Formula, Symmetry, System, measured, Method, Remark, Result
tetragonal intermetallic Ti2Pt2In, "P4_2/mnm, #136", -, -, r2SCAN, -, crystallographic density Dx 11.67 g cm⁻³; E_hull (compound itself excluded from the hull) -29 meV per atom; E_coh 5.50 eV/atom; electronic DOS g(EF) 0.61 per eV per atom
FeOsO4, P2/c, -, -, r2SCAN+U, -, crystallographic density Dx 7.18 g cm⁻³; E_hull (compound itself excluded from the hull) 88 meV per atom
triclinic lithium cobalt oxide LiCo2O3, "P-1, #2", -, -, r2SCAN+U, -, atomic volume 9.1 A^3/atom
tetragonal lithium strontium titanium nitride LiSr2TiN3, "P4/nmm, #129", -, -, r2SCAN, -, formation energy per atom -1.11 eV/atom
monoclinic KH2PO3S, "Cm, #8", -, -, r2SCAN0, -, calculated direct gap Eg^dir 7.15 eV; crystallographic density Dx 2.22 g cm⁻³; E_hull (compound itself excluded from the hull) -19 meV per atom
Si2(CN2)N2, Aea2, -, -, r2SCAN, -, crystallographic density Dx 2.23 g cm⁻³; E_hull (compound itself excluded from the hull) 85 meV per atom; E_coh 5.93 eV/atom
orthorhombic CsCu(BF4)F2, "Cmcm, #63", -, -, r2SCAN, the magnetic order is undecided, largest local moment 0.77 Bohr magnetons; magnetic polarization J 0.08 T; energetic preference for ferromagnetism over the lowest-lying alternative ordering 0.0 meV per magnetic atom
rhombohedral barium magnesium selenide BaMgSe2, "R-3m, #166", -, -, r2SCANh, -, calculated direct gap Eg^dir 3.21 eV; crystallographic density Dx 4.78 g cm⁻³; E_hull (compound itself excluded from the hull) 126 meV per atom
cubic intermetallic PdBe5, "F-43m, #216", -, -, r2SCAN, -, net magnetic moment μ 0.00 μ_B/atom
hexagonal Cr3Ru3SiP2, "P-62m, #189", -, -, PBE, -, crystallographic density Dx 7.58 g cm⁻³; E_coh 5.33 eV/atom; electronic DOS g(EF) 0.57 per eV per atom
tetragonal calcium iridium nitride Ca5Ir2N6, "I4/mmm, #139", -, -, PBE, -, atomic volume 15.7 A^3/atom
orthorhombic Bi2O2(NO2)Cl, "Cmm2, #35", -, -, r2SCAN, -, crystallographic density Dx 6.90 g cm⁻³; E_hull (compound itself excluded from the hull) 127 meV per atom; E_coh 3.66 eV/atom
monoclinic BiXeF7, "P2_1/m, #11", -, -, r2SCAN+D4, -, formation energy per atom -1.52 eV/atom
CaFe2Co3, P6/mmm, -, -, PBE, -, atomic volume 14.3 A^3/atom
RaSrSF2, P4/nmm, -, -, r2SCAN+rVV10, -, net magnetic moment μ 0.00 μ_B/atom
trigonal zirconium niobium aluminum carbide ZrNbAlC, "P-3m1, #164", -, -, r2SCAN, -, crystallographic density Dx 5.82 g cm⁻³; E_hull (compound itself excluded from the hull) 72 meV per atom; E_coh 6.48 eV/atom; electronic DOS g(EF) 0.34 per eV per atom
KAlSi2O6, I41, -, "KAlSi2O6 (leucite, tetragonal, I41/a): density 2.47 g/cm³", r2SCAN0, -, calculated direct gap Eg^dir 7.91 eV; crystallographic density Dx 2.51 g cm⁻³; E_hull (compound itself excluded from the hull) 8 meV per atom
tetragonal Hf2GeSiSe2, "P4/nmm, #129", -, -, r2SCAN, -, formation energy per atom -1.06 eV/atom
Cs6Ti2S9, Pm, -, -, r2SCAN+rVV10, -, crystallographic density Dx 3.59 g cm⁻³; E_coh 3.90 eV/atom
orthorhombic lutetium(III) selenide, "Pbcn, #60", -, -, r2SCAN+rVV10, -, atomic volume 25.8 A^3/atom
PbF2, P4/nmm, -, PbF2 (phase not stated): band gap 5.8 eV (300 K), r2SCANh, -, calculated bandgap energy 5.21 eV
hexagonal intermetallic Hf3Ta2Ir3, "P6_3/mcm, #193", -, -, r2SCAN, -, net magnetic moment μ 0.00 μ_B/atom
trigonal SrSiTeO6, "P312, #149", -, -, r2SCAN, -, crystallographic density Dx 4.88 g cm⁻³; E_coh 5.17 eV/atom
triclinic Ba3GeSi2O9, "P1, #1", -, -, r2SCAN, -, atomic volume 17.4 A^3/atom
cubic holmium hafnium nitride Ho6Hf2N7, "Fm-3m, #225", -, -, r2SCAN, -, atomic volume 14.4 A^3/atom
V5Ga3, I4/mcm, "double counting: fixed, kelvin: 600", -, "PBEsol+DMFT at 600 K with a fixed double counting, paramagnetic", -, "Eg (DMFT, paramagnetic) 0.0 eV; DMFT quasiparticle mass enhancement m*/mb 1.4; coefficient of the T-linear electronic heat capacity per formula unit in DMFT 26.4 mJ/(mol K²); maximum persistent local moment μ_loc (one Cartesian component, paramagnetic DMFT) 0.4 Bohr magnetons; largest equal-time local moment along one axis in DMFT 1.98 Bohr magnetons"
triclinic Y3NCl6, "P-1, #2", -, -, r2SCAN+rVV10, -, crystallographic density Dx 3.39 g cm⁻³; E_hull (compound itself excluded from the hull) 20 meV per atom; E_coh 5.15 eV/atom
orthorhombic lithium vanadium nitride LiVN2, "Pna2_1, #33", -, -, r2SCAN, -, atomic volume 11.2 A^3/atom
Cs7Th6Cl31, R-3, -, -, r2SCAN, -, atomic volume 30.5 A^3/atom
cubic perovskite RbPbF3, Pm-3m, -, -, r2SCAN with spin-orbit coupling, -, bandgap computed using r2SCAN with SOC 2.14 eV
tetragonal potassium lead manganese selenide K2PbMnSe4, "I-42m, #121", -, -, r2SCAN, -, largest local moment 4.32 Bohr magnetons; magnetic polarization J 0.00 T
orthorhombic rubidium scandium iodide RbScI3, "Pnma, #62", -, -, r2SCAN+rVV10, the magnetic order is undecided, net magnetic moment μ 0.20 μ_B/atom